Computed values

| Formula | Method | Remark | Mo-F bond length in the transition state (breaking bond) [Å] | TS F···B distance (bond formation) [Å] | Imaginary frequency of the transition state (magnitude, rigid slab) [1/cm] | q_ads(TS), net Bader charge [e] | Zero-point energy contribution to the forward activation barrier [eV] |
|---|---|---|---|---|---|---|---|
| surface reaction MoF5* + B* ⟶ MoF4* + BF* on the Mo(110) slab | rev-vdW-DF2 | a lower path, on which other bonds change too, may exist | 2.27 | 1.80 | 381 | -1.87 | -0.04 |